Simulation summary

- amorphous HfO₂ surface with OH at an areal density of 6.7 nm⁻², Hf atom (bonded to 3 N and 5 C, and to O of the surface) of intact adsorbed HfCp(NMe2)3, adsorption density 0.84 nm⁻²: PBEsol ΔSCF on r2SCAN+rVV10 geometries (remark: not checked against measurements; one small patch, and a learned potential made the glass; at best metastable, as a reacted form is lower; a bond of the surface opens; less sure for a transition metal in a compound) core-level Hf 4f7/2 binding-energy shift (relative to Hf bonded to 3 N and 5 C in gaseous HfCp(NMe2)3) 0.08 eV